crystal & symmetry & case & theory & remark & result & experimental value \\
\hline
LaCuGa₃ & I4mm & neutral Ga vacancy defect (5-fold site), supercell of 25 atoms & r2SCAN+SOC & - & N(E) within ~0.4 eV of EF 0.371 states/eV per atom & - \\
K2NiF4 & Fmmm & - & PBEsol+U & - & largest on-site spin moment 1.840 μB & K2NiF4 (K2NiF4 type, I4/mmm): ordered moment 2 μB (for Ni) \\
WFeCo2P2 & Pmn21 & - & MACE-MPA-0 (machine-learned potential) & without LO-TO splitting & highest-frequency Γ mode without LO–TO splitting 417 cm^-1 & - \\
InGa₄Sb₅ & R3m & (112̄0) face, 4.4 Å thick & DFT (PBEsol) & - & mean nearest-neighbor separation 2.628 Å; vertical distance between the film's topmost and bottommost nuclei 3.130 Å; shortest interatomic distance d_min 2.606 Å & - \\
GaAlAs2 & Cm & (010) surface, 8.0 Å film & DFT (PBEsol) & - & E_vac − E_CBM 3.88 eV & - \\
chalcopyrite CdGeAs₂ & - & (110) face, 4.2 Å thick & DFT-LDA & - & E_vac − E_CBM 4.39 eV & - \\
ZrTi₂C₃ & P3̄m1 & neutral C vacancy defect (next to 6 Ti), 24-atom supercell, referenced to the pure elements & SevenNet-l3i5 (machine-learned potential) & - & defect formation energy 0.17 eV & - \\
ZrSiC₂ & P3m1 & N-for-C substitution (site 2 of 6), site fraction 1/24 & HSE06 hybrid DFT & - & calculated maximum gap around the Fermi energy 1.242 eV; calculated electronic gap between occupied and empty levels 0.000 eV; largest on-site spin moment 0.058 μB & - \\